Calculated properties

When an O atom (of a hydroxyl; neighbours In at 2.18 Å (which has 6 O), In at 2.19 Å (6 O), In at 2.27 Å (5 O); H at 0.984 Å; 0.98 Å from the defect) at interstitial H (charge +1; as a hydroxyl; nearest metals In at 2.3 Å, In at 2.5 Å, In at 2.6 Å, Ga at 2.6 Å and In at 3.2 Å) in amorphous oxide with a metal composition of In:Ga:Zn = 5:1:3 is calculated with LAK with a full core hole on r²SCAN geometries (remark: such values missed their lab check; a learned potential made the glass), the oxygen K-edge absorption threshold shift ΔE relative to the same atom in the absence of the defect is 2.35 eV and the defect-induced shift of the same atom's O K-edge absorption centroid is 0.97 eV.
When the electron-induced dipolar dissociation of gaseous TaBr5 into Br⁻ and TaBr4⁺ is calculated with B2GP-PLYP-D3(BJ)//ωB97X-D3(BJ) (remark: not checked against measurements), the thermochemical threshold at 0 K is 6.51 eV.
When a Zn atom (bonded to 4 O; 2.44 Å from the defect) at interstitial H (charge +1; as a hydroxyl; nearest metals Zn at 2.4 Å, Zn at 2.4 Å, In at 2.6 Å, Zn at 2.7 Å and In at 2.9 Å) in non-crystalline InGaZnO4 formed by cooling at 3 kelvin per picosecond is calculated with LAK on r²SCAN geometries (remark: such values missed their lab check; a learned potential made the glass), the ⁶⁷Zn quadrupolar coupling constant C_Q is -17.0 MHz.
When a single gas-phase pair of neutral Co atoms (lowest electronic state found, spin-unrestricted) is calculated with scalar-relativistic r²SCAN, the expectation value of the total spin-squared operator S² at r = 2 Å is 12.12.
When aqueous [RuF4(OH)(H2O)]⁻ (octahedral, triplet) is calculated with ωB97M-V/SMD//B3LYP-D4 with no outer waters, the lowest Ru–F WBI is 0.45, the max. WBI(Ru–F) is 0.55, the ruthenium–hydroxo Wiberg bond order (WBO) is 0.77 and the Wiberg bond index (WBI) of the Ru–water bond is 0.25.
We ran HSE06 hybrid DFT on LaB6 [Pm-3m, cubic] (r2SCAN structure) and found that its ρ₀λ figure of merit in the constant-mean-free-path approximation is 15.2 ×10⁻¹⁶ Ω m².
We ran LDA on r²SCAN+rVV10 geometries on a free-standing (111) film of 5 cation layers cut from polar orthorhombic (Pca21) HfO2 (polar axis c, with 4 H2O taken up on each face per 45 Å² cell) (remark: the same calculation in r2SCAN+rVV10 missed its lab check; includes the effect of the field from its faces' net charge) and found that its reaction energy per H2O taken up by the bare film (negative if exothermic) is -1.578 eV.
When the reaction BuPO3H2* → BuPO3H2 at a full inhibitor layer of butylphosphonic acid (bound by BuPO3H2 + OH* → PC4H10O3* + H2O; 3.4 per nm²) on a-TiO2 with an OH site density of 4.1 sites/nm² (1.46 nm² cell) is calculated with transition-state theory on HSE06-D3(BJ)//r²SCAN+rVV10 (remark: r2SCAN+rVV10 missed its lab check on layers' densities and losses; from a constrained structure, not a true saddle; one patch of a glass that a learned potential made; with estimated vibrations), the kB T² d ln k_fwd/dT at 250 °C is 0.07 eV and the log10 of the forward rate coefficient in s⁻¹ at 250 °C is 12.8.